1. diamond cubic Si (Fd-3m), interstitial N next to interstitial N, charge 0, C2h symmetry, local vibrational mode: the 6th highest of 8, mostly of atoms other than the defect's N and N: r²SCAN largest single-atom fractional contribution to the mode kinetic energy among the 4 Si neighbors 1.73 Å away from the N of the defect 0.22, fraction of the mode's kinetic energy on a Si atom 1.73 Å from the defect's N atom (2nd largest fraction among 4 such atoms) 0.22, mode KE fraction on one Si at 1.73 Å from defect N (3rd highest of 4 values) 0.19, mode KE fraction on one Si at 1.73 Å from defect N (4th highest of 4 values) 0.19, fraction of the mode's kinetic energy on a nearby Si atom (larger contribution of 2 such atoms) 0.03, normalised kinetic energy distribution (KED) weight of the Si atom contributing less to the mode out of 2 nearby 0.03